First-principles data

Task: estimate the HSE result for a C_i center in 4H-silicon carbide (most stable configuration of each charge state) (remark: not checked against measurements).
Answer: (+2/+1) charge transition level above the VBM at -1.5% hydrostatic volume change 0.965 eV, (+2/+1) charge transition level above the VBM at +1.5% hydrostatic volume change 0.934 eV, ε(+2/+1) − E_VBM at -2% biaxial (001) strain 0.910 eV, ε(+2/+1) − E_VBM at +2% biaxial (001) strain 0.858 eV, Fermi level above EV at which the stable charge state changes between +2 and +1, for the lowest-energy defect orientation at -1% strain under uniaxial stress along [100] 0.866 eV and Fermi level above EV at which the stable charge state changes between +2 and +1, for the lowest-energy defect orientation at +1% strain under uniaxial stress along [100] 0.861 eV

Task: estimate the HSE result for the B_Al–Li_Al center in AlN (aluminum nitride) (most stable configuration of each charge state) (remark: not checked against measurements).
Answer: (-1/-2) charge transition level above the VBM at -1.5% hydrostatic volume change 2.045 eV, (-1/-2) charge transition level above the VBM at +1.5% hydrostatic volume change 2.054 eV, ε(-1/-2) − E_VBM at -2% biaxial (001) strain 2.269 eV, ε(-1/-2) − E_VBM at +2% biaxial (001) strain 1.820 eV, Fermi level above EV at which the stable charge state changes between -1 and -2, for the lowest-energy defect orientation at -1% strain under uniaxial stress along [100] 2.094 eV and Fermi level above EV at which the stable charge state changes between -1 and -2, for the lowest-energy defect orientation at +1% strain under uniaxial stress along [100] 2.006 eV

Q: What does HSE give for the Ti_Hf–O_i center in baddeleyite-type hafnium oxide (most stable configuration of each charge state) (remark: not checked against measurements)?
A: The (0/-2) charge transition level above the VBM at -1.5% hydrostatic volume change is 2.393 eV, the (0/-2) charge transition level above the VBM at +1.5% hydrostatic volume change is 2.406 eV, the ε(0/-2) − E_VBM at -2% biaxial (001) strain is 2.417 eV, the ε(0/-2) − E_VBM at +2% biaxial (001) strain is 2.394 eV, the Fermi level above EV at which the stable charge state changes between 0 and -2, at -1% strain under uniaxial stress along [100] is 2.404 eV and the Fermi level above EV at which the stable charge state changes between 0 and -2, at +1% strain under uniaxial stress along [100] is 2.377 eV.

Task: estimate the HSE result for the Al_Ga–F_N center in GaN (gallium nitride) (most stable configuration of each charge state) (remark: its two charges lie on unlike sites or axes; not checked against measurements).
Answer: (+2/0) charge transition level above the VBM at -1.5% hydrostatic volume change 2.566 eV, (+2/0) charge transition level above the VBM at +1.5% hydrostatic volume change 2.595 eV, ε(+2/0) − E_VBM at +2% biaxial (001) strain 2.616 eV, Fermi level above EV at which the stable charge state changes between +2 and 0, for the lowest-energy defect orientation at -1% strain under uniaxial stress along [100] 2.469 eV and Fermi level above EV at which the stable charge state changes between +2 and 0, for the lowest-energy defect orientation at +1% strain under uniaxial stress along [100] 2.557 eV

Task: estimate the HSE result for the F_O–F_O center in HfZrO4 (HZO) (space group Pc) (ordered alloy, ground-state structure in each charge state) (remark: the pair may not be bound; its two charges lie on unlike sites or axes; not checked against measurements).
Answer: (+2/-2) charge transition level above the VBM at -1.5% hydrostatic volume change 5.107 eV, (+2/-2) charge transition level above the VBM at +1.5% hydrostatic volume change 5.071 eV, ε(+2/-2) − E_VBM at -2% biaxial (001) strain 5.043 eV, ε(+2/-2) − E_VBM at +2% biaxial (001) strain 5.127 eV, Fermi level above EV at which the stable charge state changes between +2 and -2, at -1% strain under uniaxial stress along [100] 5.051 eV and Fermi level above EV at which the stable charge state changes between +2 and -2, at +1% strain under uniaxial stress along [100] 5.119 eV

Task: estimate the HSE result for a Re_Ga center in β-gallium oxide (space group C2/m) (most stable configuration of each charge state) (remark: the supercell may bias an open shell's anisotropy; not checked against measurements).
Answer: (+3/+2) charge transition level above the VBM at -1.5% hydrostatic volume change 1.083 eV, (+3/+2) charge transition level above the VBM at +1.5% hydrostatic volume change 1.145 eV, ε(+3/+2) − E_VBM at -2% biaxial (001) strain 1.092 eV, ε(+3/+2) − E_VBM at +2% biaxial (001) strain 1.061 eV, Fermi level above EV at which the stable charge state changes between +3 and +2, at -1% strain under uniaxial stress along [100] 1.132 eV and Fermi level above EV at which the stable charge state changes between +3 and +2, at +1% strain under uniaxial stress along [100] 1.091 eV

Q: What does HSE give for the O_N–P_Si center in β-silicon nitride (most stable configuration of each charge state) (remark: not checked against measurements)?
A: The (0/-2) charge transition level above the VBM at -1.5% hydrostatic volume change is 4.592 eV, the (0/-2) charge transition level above the VBM at +1.5% hydrostatic volume change is 4.469 eV, the ε(0/-2) − E_VBM at -2% biaxial (001) strain is 4.491 eV, the ε(0/-2) − E_VBM at +2% biaxial (001) strain is 4.549 eV, the Fermi level above EV at which the stable charge state changes between 0 and -2, for the lowest-energy defect orientation at -1% strain under uniaxial stress along [100] is 4.536 eV and the Fermi level above EV at which the stable charge state changes between 0 and -2, for the lowest-energy defect orientation at +1% strain under uniaxial stress along [100] is 4.547 eV.